Calculated properties

Calculations on a neutral vacant selenium site (5-fold site) in SrLaAgSe$_3$ (space group Cmcm) (36-atom cell, from the pure elements) with DFT-PBEsol yield a formation enthalpy of 3.2 eV.

Calculations on the (100) surface plane of ScNbSi (space group P4/nmm) (3.8 Å film) with r2SCAN+rVV10 yield a WF of 3.4 eV.

Calculations on the (11$\bar{2}$0) surface plane of KScSe$_2$ (space group R$\bar{3}$m) (7.9 Å film) with r2SCAN+rVV10 yield a γ$_{surf}$ of 0.6 J/m^2.

With DFT-HSE06, we obtain for the (001) surface of Ca3Zn2Si4 (space group C2/m) (16.2 Å film) an average DOS within approximately ±0.2 eV of the Fermi level of 0.321 states/eV per atom.